Calculated properties

PuTa3O10 (space group Fddd) by r2SCAN → E_f -3.13 eV atom⁻¹